compound & space group & functional & remark & result \\
\hline
CeIrSi & P213 & DFT (r2SCAN) & - & single-crystal elastic constant C11 128 GPa; single-crystal elastic constant C12 106 GPa; single-crystal elastic constant C44 24.9 GPa \\
ZnAl2(SeO3)4 & Pc & DFT (r2SCAN) & - & single-crystal elastic constant C44 44.7 GPa; single-crystal elastic constant C55 45.8 GPa; single-crystal elastic constant C66 38.1 GPa; single-crystal elastic constant C15 13.8 GPa; single-crystal elastic constant C25 -1.9 GPa; single-crystal elastic constant C35 -6.0 GPa \\
YZr3 & Pmmn & DFT (r2SCAN) & - & single-crystal elastic constant C44 38.7 GPa; single-crystal elastic constant C55 37.1 GPa; single-crystal elastic constant C66 37.1 GPa \\
NdPtSn & Pnma & DFT (r2SCAN) & - & single-crystal elastic constant C44 56.8 GPa; single-crystal elastic constant C55 43.8 GPa; single-crystal elastic constant C66 42.9 GPa \\
TlSrTaS4 & P2_1/m & r²SCAN+rVV10 & elastically unstable & single-crystal elastic constant C11 48.2 GPa; single-crystal elastic constant C12 13.4 GPa; single-crystal elastic constant C13 19.8 GPa; single-crystal elastic constant C22 45.7 GPa; single-crystal elastic constant C23 11.2 GPa; single-crystal elastic constant C33 39.3 GPa \\
ordered Sn0.5Si0.5Se2 & P-42c & r²SCAN+rVV10 & - & single-crystal elastic constant C11 48.2 GPa; single-crystal elastic constant C12 9.3 GPa; single-crystal elastic constant C13 29.7 GPa; single-crystal elastic constant C33 42.3 GPa; single-crystal elastic constant C44 27.5 GPa; single-crystal elastic constant C66 8.5 GPa \\
W2Ru3Ir3 & Pm & DFT (r2SCAN) & - & single-crystal elastic constant C44 197 GPa; single-crystal elastic constant C55 219 GPa; single-crystal elastic constant C66 196 GPa; single-crystal elastic constant C15 2.3 GPa; single-crystal elastic constant C25 3.2 GPa; single-crystal elastic constant C35 -6.4 GPa \\
BaCaSi & Pnma & DFT (r2SCAN) & - & single-crystal elastic constant C44 27.3 GPa; single-crystal elastic constant C55 18.7 GPa; single-crystal elastic constant C66 23.8 GPa \\
MoFe2 Laves phase & - & DFT (r2SCAN) & - & single-crystal elastic constant C11 350 GPa; single-crystal elastic constant C12 129 GPa; single-crystal elastic constant C13 126 GPa; single-crystal elastic constant C33 361 GPa; single-crystal elastic constant C44 99.4 GPa \\
C9H9NO4 & P-1 & r²SCAN+rVV10 & - & single-crystal elastic constant C11 19.1 GPa; single-crystal elastic constant C12 7.5 GPa; single-crystal elastic constant C13 8.5 GPa; single-crystal elastic constant C22 34.7 GPa; single-crystal elastic constant C23 7.9 GPa; single-crystal elastic constant C33 20.4 GPa \\
BaFe(SO4)2 & P-1 & r²SCAN+U & - & single-crystal elastic constant C11 74.9 GPa; single-crystal elastic constant C12 12.4 GPa; single-crystal elastic constant C13 30.4 GPa; single-crystal elastic constant C22 75.4 GPa; single-crystal elastic constant C23 32.1 GPa; single-crystal elastic constant C33 79.5 GPa \\
Co3In2O8 & C2/m & r²SCAN+U & - & single-crystal elastic constant C44 90.1 GPa; single-crystal elastic constant C55 78.8 GPa; single-crystal elastic constant C66 42.6 GPa; single-crystal elastic constant C15 10.9 GPa; single-crystal elastic constant C25 1.2 GPa; single-crystal elastic constant C35 -25.9 GPa \\
BiSiTe3 & R-3 & r²SCAN+rVV10 & - & single-crystal elastic constant C11 62.9 GPa; single-crystal elastic constant C12 20.2 GPa; single-crystal elastic constant C13 11.5 GPa; single-crystal elastic constant C33 24.7 GPa; single-crystal elastic constant C44 10.1 GPa; single-crystal elastic constant C14 -0.1 GPa \\
Cs2NaMn(CN)6 & P21/c & DFT (r2SCAN) & - & single-crystal elastic constant C46 0.8 GPa \\
NaTl-type LiZn & Fd-3m & DFT (r2SCAN) & - & single-crystal elastic constant C11 64.9 GPa; single-crystal elastic constant C12 39.0 GPa; single-crystal elastic constant C44 51.0 GPa \\
BaIn2As2 & P2_1/m & r²SCAN+rVV10 & - & single-crystal elastic constant C11 68.1 GPa; single-crystal elastic constant C12 36.8 GPa; single-crystal elastic constant C13 24.2 GPa; single-crystal elastic constant C22 93.0 GPa; single-crystal elastic constant C23 13.6 GPa; single-crystal elastic constant C33 85.8 GPa \\
Ni3Cu2Zn2 & C2/m & DFT (r2SCAN) & - & single-crystal elastic constant C11 265 GPa; single-crystal elastic constant C12 147 GPa; single-crystal elastic constant C13 103 GPa; single-crystal elastic constant C22 217 GPa; single-crystal elastic constant C23 144 GPa; single-crystal elastic constant C33 249 GPa \\
Pt(SO4)2 & C2/m & r²SCAN+rVV10 & - & single-crystal elastic constant C46 -3.2 GPa \\
C16H20Cl2FeMnN6O2 & P-1 & r²SCAN+rVV10 & - & single-crystal elastic constant C44 9.1 GPa; single-crystal elastic constant C55 7.7 GPa; single-crystal elastic constant C66 8.7 GPa; single-crystal elastic constant C14 1.5 GPa; single-crystal elastic constant C15 -0.4 GPa; single-crystal elastic constant C16 0.8 GPa \\
RbCeTeSe & R3m & r²SCAN+rVV10 & - & single-crystal elastic constant C11 61.5 GPa; single-crystal elastic constant C12 18.1 GPa; single-crystal elastic constant C13 21.2 GPa; single-crystal elastic constant C33 49.9 GPa; single-crystal elastic constant C44 21.5 GPa; single-crystal elastic constant C14 8.9 GPa \\
TaNbP2 & Imm2 & DFT (r2SCAN) & - & single-crystal elastic constant C44 117 GPa; single-crystal elastic constant C55 118 GPa; single-crystal elastic constant C66 194 GPa \\
ordered Cs0.5Li3.5P2O7 & P-1 & DFT (r2SCAN) & - & single-crystal elastic constant C44 33.4 GPa; single-crystal elastic constant C55 33.4 GPa; single-crystal elastic constant C66 31.5 GPa; single-crystal elastic constant C14 1.9 GPa; single-crystal elastic constant C15 -13.7 GPa; single-crystal elastic constant C16 5.4 GPa \\
SrPtGa2 & Cmcm & DFT (r2SCAN) & - & single-crystal elastic constant C11 102 GPa; single-crystal elastic constant C12 72.1 GPa; single-crystal elastic constant C13 44.8 GPa; single-crystal elastic constant C22 133 GPa; single-crystal elastic constant C23 57.4 GPa; single-crystal elastic constant C33 119 GPa \\
Lu5GaS9 & P-1 & DFT (r2SCAN) & - & single-crystal elastic constant C45 -1.9 GPa; single-crystal elastic constant C46 2.0 GPa; single-crystal elastic constant C56 -0.3 GPa \\